Calculated properties

Calculations on cubic Cs₂Pt intermetallic in Fm3̄m, No. 225 with PBEsol (remark: without LO-TO splitting) yield a highest Γ-point phonon frequency of 64 1/cm.